DFT results

| crystal | case | method | remark | result |
|---|---|---|---|---|
| pre-reaction complex of the gas-phase protolysis WOCl4 + PH3 → WO(PH2)Cl3 + HCl | singlet state | ωB97X-D3(BJ) | - | H-Cl distance (bond that the reaction forms) 3.31 Å; H-Cl Mayer bond order (bond that the reaction forms) 0.00 |
| gas-phase TS for protolytic formation of SiCl3NHN(CH3)2 from SiCl4 and (CH3)2NNH2 with release of HCl | singlet-state reaction | ωB97X-D3(BJ) | - | H-Cl distance (forming bond) 1.82 Å; H-Cl Mayer bond order (forming bond) 0.34 |
| the reactant complex of the gas-phase protolysis RuCl4 + HN(CH3)2 → Ru(N(CH3)2)Cl3 + HCl | singlet | ωB97X-D3(BJ) | spin-contaminated | H-Cl distance (bond that the reaction forms) 2.81 Å; H-Cl Mayer bond order (bond that the reaction forms) 0.00 |
| gas-phase TS for protolytic formation of MoO2(CH3CH2O)Cl from MoO2Cl2 and CH3CH2OH with release of HCl | singlet-state reaction | ωB97X-D3(BJ) | - | H-Cl distance (forming bond) 1.47 Å; H-Cl Mayer bond order (forming bond) 0.62 |